First-principles data

With rev-vdW-DF2, we obtain for the band of the antisymmetric C-H stretch of CH3 bonded to N (the lower in wavenumber of 2 such; 4 modes per cell) at the reacting site after the step O-SiMe3* + SiH(NMe2)3 → O-SiH(NMe2)2* + SiMe3(NMe2) (earlier: SiMe3(NMe2) binds at O-H and loses NMe2 as HNMe2) on hydroxylated α-cristobalite SiO2(101) (single silanols, 4.9 OH/nm²) (1.6 nm² cell) (remark: such values missed their lab check in r2SCAN+rVV10; the product may have lower forms) a harmonic wavenumber (intensity-weighted mean) of 2931 cm-1.
With rev-vdW-DF2, we obtain for the band of the bend of OH bonded to two Hf (mixed with the antisymmetric Hf-O stretch of O bonded to three Hf; the 3rd highest in wavenumber of 4 such; one mode per cell) at the reacting site after the step O-HfCl3* + H2O → O-HfCl2(OH)* + HCl (earlier: HfCl4 binds at O-H and loses Cl as HCl) on hydroxylated monoclinic HfO2(-111), with 2.3 terminal OH and 2.3 bridging OH per nm² (1.3 nm² cell) (remark: such values missed their lab check in r2SCAN+rVV10; the product may have lower forms) a harmonic wavenumber of 656 cm-1.
Calculations on the band of the antisymmetric N-H stretch of hydrogen-bonded NH2 bonded to Si (one mode per cell) at the reacting site after the step N-H* + RuCp2 → N-Ru(C5H5)* + CpH on β-Si3N4(0001) with 6.0 NH2 and 6.0 NH per nm² (1.5 nm² cell) with HSE06-D3(BJ) (remark: such values missed their lab check in r2SCAN+rVV10; the product may have lower forms) yield a harmonic wavenumber of 3623 cm-1.
Calculations on the band of the antisymmetric C-H stretch of CH3 bonded to C (4 modes per cell) at the reacting site after the step AlMe2(OiPr) → AlMe(OiPr)* + Me* on adsorbate-free Mo(110) (1.1 nm² cell) with DFT-PBEsol (remark: such values missed their lab check in r2SCAN+rVV10; the product may have lower forms) yield a harmonic wavenumber (intensity-weighted mean) of 3008 cm-1.
Calculations on the band of the C-C stretch of CH3 bonded to C (mixed with the bend of OH bonded to two Al; twist of CH2 bonded to C and Ru; the higher in wavenumber of 2 such; one mode per cell) at the reacting site after the step Ru(dmbd)(CO)3 → Ru(dmbd)(CO)2* + CO (dmbd = 2,3-dimethylbutadiene) on OH-terminated α-Al2O3(0001) with 15.3 bridging OH nm⁻² (1.4 nm² cell) with rev-vdW-DF2 (remark: such values missed their lab check in r2SCAN+rVV10; the product may have lower forms) yield a harmonic wavenumber of 903 cm-1.
Calculations on Si on In's site next to Zn on In's site in bixbyite In2O3 (space group Ia-3) (charge 0, C1 symmetry, local vibrational mode: the highest of 4 found about its light atoms, mainly a stretch of O-Si) with RPBE at r²SCAN's lattice (remark: its lab check passed, but had no case like this; the structure may be metastable in r2SCAN) yield a harmonic wavenumber of 776 cm-1.
Calculations on the band of the N-C stretch of CH2 bonded to C and N (mixed with the N-C stretch of CH3 bonded to N; the higher in wavenumber of 2 such; 2 modes per cell) at the reacting site after the step O-H* + Hf(NEtMe)4 → O-Hf(NEtMe)3* + HNEtMe on Si(100)-(2×1) with coadsorbed OH and H (one pair per dimer, all OH along one edge of the dimer row) (1.2 nm² cell) with rev-vdW-DF2 (remark: the product may have lower forms) yield a harmonic wavenumber (intensity-weighted mean) of 1142 cm-1.
Calculations on the band of the symmetric Si-O stretch of O bonded to Ga and Si (mixed with the Ga-O stretch of O bonded to Ga and Si; one mode per cell) at the reacting site after the step O-H* + O-Si(SiCl3)Cl2* → (O)2Si(SiCl3)Cl* + HCl (earlier: Si2Cl6 binds at O-H and loses Cl as HCl; SiCl3 = trichlorosilyl) on amorphous InGaZnO4 with 6.9 OH per nm² (1.2 nm² cell) with rev-vdW-DF2 (remark: such values missed their lab check in r2SCAN+rVV10; one small patch, and a learned potential made the glass; the product may have lower forms) yield a harmonic wavenumber of 900 cm-1.
With rev-vdW-DF2, we obtain for the band of the antisymmetric deformation of CH3 bonded to Al and Ru (the higher in wavenumber of 2 such; one mode per cell) at the reacting site after the step AlMe3 → AlMe2* + Me* on Ru(0001), with a quarter layer of O in hcp hollows (2×2) (1.0 nm² cell) (remark: such values missed their lab check in r2SCAN+rVV10; the product may have lower forms) a harmonic wavenumber of 1360 cm-1.
Calculations on a Mg–Ti defect pair (MgSi–TiSi) in 4H-carborundum (space group P6_3mc) (4H polytype, charge 0, C1 symmetry, local vibrational mode: the highest of 4, mostly of atoms other than the defect's Mg, in a phonon gap) with HSE06 at r²SCAN's lattice (remark: its lab check passed, but had no case like this; the ground state's spin is unsure) yield a harmonic wavenumber of 688 cm-1.